DFT results

## bilayer of GaSe-type Ga2SSe (S-Ga-Ga-Se from the bottom) on GaSe in AbbA AccA stacking, bottom-up stacking notation, uppercase anions, strained into a commensurate 1×1 cell
HSE06-D3(BJ) on r²SCAN+rVV10 geometries results
remark: not checked against measurements
potential step (top vacuum minus bottom vacuum): 236.4 mV

## bilayer of ZrSSe (S-Zr-Se from the bottom) in AbC CbA stacking, atomic planes listed from the bottom, A/B/C for anions and a/b/c for cations
HSE06-D3(BJ) on r²SCAN+rVV10 geometries results
remark: not checked against measurements
potential step (top vacuum minus bottom vacuum): -131.3 mV